Computed values

B-Nb2O5 (C2/c), interstitial Li, in the growth that favours it most | r2SCAN with HSE06 band edges (remark: further charges may be stable) | formation energy in the +1 charge state with the Fermi level at the valence band maximum -3.24 eV
titanite-type CaGe2O5 (C2/c), Al on Ge's site, site 4a at 0 0 0 | DFT-HSE06 (remark: further charges may be stable) | (0/-) level relative to the valence band maximum 1.19 eV | (0/-) level's depth below the conduction band minimum 3.44 eV
RbH2PO3 (P21/c), interstitial Rb, in equilibrium with the phases into which the crystal would decompose | r2SCAN with HSE06 band edges (remark: further charges may be stable) | formation energy with the Fermi level at midgap 1.56 eV
skutterudite iridium triphosphide, Si$_{P}$ defect | DD-RSH-CAM | (0/-) level relative to the valence band maximum 0.00 eV | (0/-) level's depth below the conduction band minimum 0.51 eV